Calculated properties

Compound; Space group; Case; Method; Remark; Result
BOH* → OH* + B* on Mo(110); -; -; rev-vdW-DF2; not checked against measurements; surface reaction energy ΔE, each adsorbate in its own cell 0.03 eV
4H-SiC; P63mc; F on C's site next to a vacancy of Si, on the hexagonal site of Si and the quasi-cubic site of C, net spin 1 μB at charge -2 and 0 μB at charge -3, in a metastable form at charge -3; HSE06 + one-dimensional multiphonon theory; "the carrier changes its orbital on the way; such values missed their lab check badly, and real capture can be far faster"; "direct non-radiative multiphonon capture cross-section for electrons at 300 K, defect initially in charge state -2 9.6e-21 cm²; direct non-radiative multiphonon capture cross-section for electrons at 150 K, defect initially in charge state -2 9.2e-22 cm²; direct non-radiative multiphonon capture cross-section for electrons at 450 K, defect initially in charge state -2 2.6e-20 cm²; nonradiative electron capture coefficient at 300 K, direct multiphonon emission, for a center initially in charge state -2 1.9e-13 cm³/s; Ea of the electron capture cross section around 300 K, defect initially in charge state -2 0.07 eV"
the gas-phase reaction cyclo[C(CH(CH3)2)CH2CH2C(CH3)CHCH] → cyclo[C(CH3)CH2CH2C(CHCH3)CHCH] + CH3; -; -; a collision-limit estimate on CCSD(T)//PBE0-D3(BJ) with Lindemann falloff; not checked against measurements; common logarithm of an upper bound to k in s⁻¹ at 300 °C, N2 bath gas at 100 Pa -6.4
Si; -; substitutional O dopant (OSi), RTA, T = 300 K, q = -1, S = 1/2, O displaced into an interstitial-vacancy-like configuration, defect density 1e20 cm⁻³, without electron-phonon scattering; PBEsol (partly with r²SCAN force constants) + T-matrix and Boltzmann transport; "the same calculation in r2SCAN missed its lab check on dopants that give free carriers; leaves out scattering by the defect's spin or reorientation; from a small supercell, whose images affect the defect strongly; rough, as an atom is too loosely held to be harmonic; sensitive to a small gap between the defect's levels"; "frequency up to which the spectral thermal conductivity integrates to 50% of κ_lat 1.0 THz; phonon mean free path Λ corresponding to a normalized cumulative thermal conductivity of 50% 1500 nm"
O-deficient, Er-doped monoclinic HfO2 (P21/c), 6.25% of cation sites holding Er and 1.56% of O sites empty for charge neutrality; -; film constrained in plane to the (111) net of the polar phase, biaxially strained by -2%, own lowest-energy orientation, alloy modeled by one Hf30Er2O63 SQS; r2SCAN; "not checked against measurements; the monoclinic phase is strongly distorted"; "shortest edge length of the pseudo-cubic unit cell 5.065 Å; pseudocubic lattice parameter bpc, with apc ≤ bpc ≤ cpc 5.157 Å; longest pseudocubic lattice parameter 5.344 Å"
non-crystalline InGaZnO4; -; "O atom (bonded to 1 In and 2 Zn; 3.66 Å from the defect) at interstitial H (charge -1; as H on metal; nearest metals Zn at 1.8 Å, In at 2.0 Å, Ga at 2.8 Å, Ga at 3.1 Å and In at 3.2 Å)"; r2SCAN; "such values missed their lab check; a learned potential made the glass; usually not the lowest form at this charge"; "¹⁷O QCC (C_Q) 3.09 MHz; quadrupolar asymmetry 0.49"
glassy Si3N4; -; reaction Si-N + HF → Si-F + H-N of one molecule with one Si-N bond, breaking one 1.66 Å bond, chosen for its low saddle-point energy, between an attacked Si with 4 N ligands and a leaving N linking 3 Si at 113° and 121° to the bond; r²SCAN+rVV10; "this method missed its lab check on reaction energies; a learned potential made the glass; the attacked bond doesn't fully break"; reaction energy ΔE referenced to the isolated molecule and the bare glass, negative if favorable -1.75 eV
clean Ru(0001); -; "reaction HfCp(NMe2)3 → C11H22HfN3* + H* (by C-H scission; HfCp(NMe2)3 = (cyclopentadienyl)tris(dimethylamido)hafnium) at a full inhibitor layer of iodoethane (bound by EtI → C2H4* + I* + ½ H2; 2.5 per nm²), surface cell area 1.57 nm²"; r²SCAN+rVV10; "not checked against measurements; an unconfirmed saddle"; "transition-state energy relative to the separated reactants -0.11 eV; transition-state energy relative to the adsorbed state 0.83 eV; ETS(inhibited) − ETS(uninhibited), each at its best site 2.94 eV"
freestanding (101)-oriented ZrO2 thin film 8 cation layers thick, cut from the ferroelectric orthorhombic Pca2_1 phase; -; bulk P along [001], 2 surface oxygen per face per 37 Å² cell replaced, each by 2 fluorine atoms; r²SCAN+rVV10; "not checked against measurements; it may have no barrier to the lower form; only metastable; the k-mesh can miss a band edge"; "Eea relative to the bulk conduction-band edge (positively polarised face) 3.41 eV; χ (bulk CBM, P⁻ surface) 5.87 eV"
loss of one I atom from adsorbed AlI3 to the Al/Ir-terminated IrAl(110) surface, leaving AlI2* and I*; -; -; RPBE//rev-vdW-DF2; this method puts whole depositions too far uphill; surface reaction energy ΔE, each adsorbate in its own cell -0.06 eV
dissociation of adsorbed SiBrCl into SiCl* and Br* on Si-terminated C54 TiSi2(111); -; -; rev-vdW-DF2; "the saddle has no imaginary mode on a rigid slab; the saddle is mainly another motion than the bond's breaking"; "TS Si···Br distance (bond cleavage) 2.44 Å; net Bader charge on the adsorbate in the activated complex -0.41 e; ΔE_ZPE‡ for the forward reaction -0.02 eV"
gas-phase dissociation CoCl2(NMe3) → CoCl(NMe3) + Cl; -; -; B2GP-PLYP-D3(BJ)//ωB97X-D3(BJ); "not checked against measurements; spin-contaminated"; bond strength (BDE, 0 K) 3.53 eV
amorphous oxide with a metal composition of In:Ga:Zn = 2:1:1; -; "In atom (bonded to 6 O; 3.12 Å from the defect) at interstitial H (charge -1; as a hydroxyl; nearest metals In at 2.8 Å, In at 2.8 Å, In at 2.9 Å, In at 3.0 Å and In at 3.1 Å)"; HSE06 on r²SCAN geometries; "such values missed their lab check, which had only other elements; a learned potential made the glass; it may ionize in a larger cell; metals trap two of the electrons, and in HSE06 such forms are almost never as stable as charge +1; includes a lasting rearrangement of the glass"; nuclear quadrupole interaction constant C_Q(¹¹⁵In) 362 MHz
neutral Si–N hydrolysis of Si(NH2)3-NHSiF3 (Si3N4 cluster model) in water; -; 3 additional explicit water molecules, pure water, associative mechanism; ωB97M-V/SMD//B3LYP-D4; this method missed its lab check; electronic energy ΔE of the product complex referenced to the free reactants -97.1 kJ mol⁻¹
AlN(0001), with three F for every four top Al atoms; -; "surface Al atom (bonded to F and 3 N; 1.8 Å below the surface's top heavy atom; one of 6 alike)"; r²SCAN ΔSCF on r²SCAN+rVV10 geometries; "its lab check passed, but had no case like this; the slab has an unscreened polarization field"; final-state (screening) contribution to the Al 2p3/2 binding energy shift from the substrate line 0.34 eV
gas-phase dissociative electron attachment e⁻ + Ta(NMe2)2 → Ta(NMe2)⁻ + NMe2; -; -; ωB97M-V//ωB97X-D3(BJ); not checked against measurements; thermochemical onset at 0 K 3.72 eV
bare monoclinic HfO2(001) substrate; -; ordered monolayer of the thiol C12H26S (R-SH → RS* + H*, R = dodecyl, H* on a surface anion), molecules packed at 2.53 per nm², 2 to a cell; rev-vdW-DF2; "this kind of calculation missed its lab check; includes a rearrangement of the surface"; d_SAM (top uncoated-surface atom to top adsorbate atom, excl. H) 8.4 Å
a-SiO2 (4.1 OH/nm²); -; "reaction O-H* + AlMe2(OiPr) → O-AlMe(OiPr)* + CH4 (AlMe2(OiPr) = isopropoxodimethylaluminium) at a full inhibitor layer of bis(dimethylamino)dimethylsilane (bound by SiMe2(NMe2)2 + H* → SiC4H12N* + C2H7N; 2.1 per nm²), less one molecule per cell,, surface cell area 1.45 nm²"; r²SCAN+rVV10; "one patch of a glass that a learned potential made; the reference layer relaxed to a lower form; the slab has a lower form"; "dTS(H–C), reacting atoms 1.54 Å; dTS(Al–O), reacting atoms 1.81 Å; reacting O-H distance at the transition state, shortest of 3 1.07 Å; largest of 3 reacting O–H interatomic distances at the saddle point 1.35 Å; dTS(Al–C), reacting atoms 2.04 Å"
dissociation of adsorbed SiIOH into adsorbed OH and SiI on Si-terminated hexagonal MoSi2(10-11); -; -; rev-vdW-DF2; this method missed its lab check; reaction barrier measured from the adsorbed reactant 0.21 eV
CF on Rh(111); -; -; rev-vdW-DF2; -; "d_min(C–Rh), adsorbate C to surface Rh 1.98 Å; internal C-F bond length of the adsorbate 1.33 Å"
aqueous acid attack by H3O⁺ on cluster-modeled B2O3 (B(OH)2-OB(OH)2) with hydrolytic B-O bond rupture; -; associative attack at 1 molar etchant, with 3 more water molecules included explicitly; LC-ωPBE-D3(BJ)/SMD//B3LYP-D4; "this method missed its lab check; probably too high, as the hydronium must stay beside the bond"; "effective activation Gibbs energy at 25 °C (maximum rise above the lowest preceding minimum, reactants included) 66.8 kJ mol⁻¹; decadic logarithm of the Eyring–Polanyi rate per bond in s⁻¹ at 25 °C with etchant at 1 mol dm⁻³ 1.1"
reaction IrH2F2(g) + e⁻ → IrHF2⁺(g) + H(g) + 2e⁻; -; -; ωB97M-V//ωB97X-D3(BJ); not checked against measurements; thermochemical onset at 0 K 12.96 eV
gaseous IrF3(OH)⁻; -; triplet, anion of: trifluoro(hydroxo)iridium; ωB97X-D3(BJ); -; θ_max(F–Ir–O) 177 degrees
vapor-phase CH2(SiH3)2 splitting into neutral CH2SiH3 and SiH3 fragments; -; parent molecule: 1,3-disilapropane; B2GP-PLYP-D3(BJ)//ωB97X-D3(BJ); not checked against measurements; bond strength (BDE, 0 K) 3.67 eV
periodically repeated stack of (001)-oriented TiO2 and ZrO2 layers on a common anatase lattice; -; 3 and 1 cation planes in turn, stress-free, space group C2, the ideal anatase cell's axes a ≤ b; PBEsol; not checked against measurements; "average a-axis polar displacement of titanium atoms 0.023 Å; average polar shift of Ti in the b direction 0.023 Å; avg. Ti polar shift ∥ c 0.000 Å"
a-Al2O3 (7.2 OH/nm²); -; pyridine adsorbed, surface cell area 1.11 nm²; transition-state theory on r²SCAN+rVV10; "not checked against measurements; includes a surface proton's move; one patch of a glass that a learned potential made; the slab has a lower form"; "Arrhenius activation energy for molecular desorption (250 °C) 1.33 eV; log10 of the prefactor of molecular desorption in s⁻¹ at 250 °C 17.1; base-10 logarithm of the rate constant for desorption of the intact molecule in s⁻¹ at 150 °C 1.3; base-10 logarithm of the rate constant for desorption of the intact molecule in s⁻¹ at 250 °C 4.3; base-10 logarithm of the rate constant for desorption of the intact molecule in s⁻¹ at 350 °C 6.3; base-10 logarithm of the rate constant for desorption of the intact molecule in s⁻¹ at 450 °C 7.8"
Y2CH2; P-3m1; r2SCAN lattice parameters and atomic positions; r²SCAN + Boltzmann transport with a constant relaxation time; "this method missed its lab check on Hall coefficients for a constant mean free path; the mean Hall coefficient's sign depends on the scattering that is assumed"; "ordinary RH at 295 K (H ∥ a, low-field limit, negative if electron-like) 75.5 ×10⁻¹⁰ m³/C; low-field ordinary Hall coefficient RH at 295 K for B ∥ c 93.7 ×10⁻¹⁰ m³/C; ordinary Hall effect (OHE) coefficient averaged over orientations at 295 K (weak field, negative for electrons) 81.6 ×10⁻¹⁰ m³/C"
a shorted capacitor of wurtzite ZnO (0001) between Al(111) electrodes; -; 8 cation planes thick, fcc Al strained to fit the film, single domain, planes counted from the interface that the polarization points away from; r²SCAN+rVV10; "not checked against measurements; an electrode reconstructed; an interface reacted"; "mean QTAIM charge of the cations in cation plane 1 -0.07 e; mean QTAIM charge of the cations in cation plane 2 1.26 e; mean QTAIM charge of the cations in cation plane 3 1.26 e; mean QTAIM charge of the cations in cation plane 4 1.26 e; mean QTAIM charge of the cations in cation plane 5 1.26 e; mean QTAIM charge of the cations in cation plane 6 1.26 e"
Cu; Fm-3m; step-edge kink (close-packed B step with triangular microfacets) on the (111) facet, non-reconstructed (9 11 5) vicinal model, 6.3 Å between kinks, 7.3 Å terraces; PBEsol; -; "drop in kink creation energy on geometry optimisation 23 meV; broken-bond count per kink (kinked minus straight step, neighbour cut-off 3.03 Å) 1"
antipolar orthorhombic (Pbca) ZrO2 with Zn on 6.25% of the cation sites and compensating vacancies on 3.12% of the O sites; -; stress-free, one quasi-random Zr30Zn2O62 cell; LDA; not checked against measurements; calculated band gap (counting any defect levels) 3.42 eV
bimolecular gas-phase exchange GaF3 + BH3 → GaHF2 + BH2F; -; -; ωB97M-V//ωB97X-D3(BJ); not checked against measurements; 298 K enthalpy of the transition structure for elementary step 2 of 2 on the singlet PES relative to infinitely separated reactants -100.7 kJ mol⁻¹
a bilayer of H-MoSTe (Te-Mo-S from the bottom) on MoSe2 in AbA AcA stacking; -; sites lettered from the bottom, anions in capitals, strained to a common lattice; HSE06-D3(BJ) on r²SCAN+rVV10 geometries; not checked against measurements; change in electrostatic potential from the bottom vacuum to the top vacuum -1536.1 mV